Calculations on the band of the Si-B stretch of BH2 bonded to Si (one mode per cell) at the reacting site after the step BH3(g) → BH2* + H* (at an adatom and the nearest rest atom (bare Si and bare Si)) on clean Si(111)-2×2 with adatoms (1.5 nm² cell) with r²SCAN+rVV10 (remark: the product may have lower forms) yield a harmonic wavenumber of 655 cm^-1 and a ν̃_harm with H replaced by ²H of 612 cm^-1.
With r2SCAN, we obtain for the Si-N pair (SiGa–NAs) in zincblende GaAs (charge -1, Cs symmetry, local vibrational mode: the 3rd highest of 5) a harmonic wavenumber of 334 cm^-1, an ω_harm (64-site cell, 1 k-point) of 342 cm^-1, a harmonic wavenumber after ¹⁴N → ¹⁵N isotopic substitution at the defect N atom of 332 cm^-1 and a harmonic wavenumber for ²⁸Si → ³⁰Si isotopic substitution at the Si atom of the defect of 329 cm^-1.
With r2SCAN, we obtain for the vacancy-Be pair (VO–BeGa) in beta-Ga₂O₃ (charge +1, at a 4-fold site of Ga and a 3-fold site of O, Cs symmetry, local vibrational mode: the highest of 2) (remark: its lab check passed, but had no case like this) a harmonic wavenumber of 933 cm^-1.
Calculations on the band of the umbrella of CH3 bonded to Mo (one mode per cell) at the reacting site after the step O-MoCl4* + AlMe3 → O-MoMeCl3* + AlMe2Cl (earlier: MoCl5 binds at O-H and loses Cl as HCl) on α-cristobalite SiO₂(101) surface with 4.9 single silanol groups per nm² (slab model with a cell area of 1.6 nm²) with rev-vdW-DF2 (remark: such values missed their lab check in r2SCAN+rVV10; the product may have lower forms) yield a harmonic wavenumber of 1152 cm^-1.